DFT results

| Crystal | Method | Remark | Formation energy of a Mo vacancy, E_f^vac [eV] | Energy of formation of a Mo self-interstitial [eV] |
|---|---|---|---|---|
| Mo self-diffusion along the Σ9 (221)[1-10] symmetric tilt grain boundary in bcc Mo | GGA-PBEsol | the same calculation in r2SCAN missed its lab check | 0.51 | 0.62 |